First-principles data

Sr2ScBi2 (space group Ibam) was studied in r²SCAN+rVV10, where its electron density of states mass equals 0.43 m_e, its effective density of conduction states at 300 K equals 7.2e+18 per cm³, its distance to the next conduction band of its spin equals 0.05 eV, its hole mass equals 2.7 m_e, its hole density of states mass equals 4.8 m_e and its effective density of valence states at 300 K equals 2.7e+20 per cm³. Within r²SCAN shifted to the HSE06 gap, CaHfO3 (calcium hafnium oxide) (space group Imma) is found to have an onset of direct absorption at 1 per μm of 6.13 eV, a calculated onset above band gap of 0.47 eV, an onset of direct absorption at 10 per μm of 6.53 eV, a direct absorption at 589 nm of 0.00 per μm and an efficiency of an ideal solar cell 0.5 μm thick by direct absorption of 0.0 %. Within DFT-HSE06, BaSrAl4O8 (space group P-31m) is found to have a calculated least direct gap of 6.19 eV and a calculated band gap with spin-orbit coupling of 6.17 eV. Within DFT-r2SCAN, BaGaIO6 (space group P312) is found to have a hole mass (in the ab plane) of 5.7 m_e and a hole mass (along c) of 3.4 m_e. Fe2RuBr8 (space group C2/m) was studied in r²SCAN+U+rVV10, where its electrons per atom (filled shells, Fe 3d) equals 6.0, its band centre from the valence band top (filled shells, Fe 3d) equals -6.29 eV, its electrons per atom (filled shells, Ru 4d) equals 7.0, its band centre from the valence band top (filled shells, Ru 4d) equals -1.90 eV, its electrons per atom (filled shells, Br 4p) equals 5.4 and its band centre from the valence band top (filled shells, Br 4p) equals -3.13 eV. Within DFT-r2SCAN, 155Gd Mössbauer spectroscopy of Gd2MgO2Se2 (space group P4_2/nmc) is found to have an isomer shift against a source in SmPd3 (Gd) of 0.51 mm/s, a quadrupole coupling (Gd) of 6.09 mm/s, a field gradient Vzz (Gd) of 13.8 ×10²¹ V/m² and a field gradient's asymmetry (Gd) of 0.04. Sr3Ga4Sn4 (space group Immm) was studied in DFT-r2SCAN, where its states at the Fermi level per eV per atom of its element (Sr 4d) equals 0.34, its states at the Fermi level per eV per atom of its element (Ga 4s) equals 0.065, its states at the Fermi level per eV per atom of its element (Ga 4p) equals 0.23, its states at the Fermi level per eV per atom of its element (Sn 5s) equals 0.057 and its states at the Fermi level per eV per atom of its element (Sn 5p) equals 0.22. C12H11ClN2O (space group P2_1) was studied in r²SCAN+rVV10, where its shear modulus equals 4.5 GPa, its Young's modulus equals 11.8 GPa, its Poisson ratio equals 0.32, its density equals 1.49 g/cm³, its hydrostatic bulk modulus equals 9.0 GPa and its universal anisotropy index equals 3.8.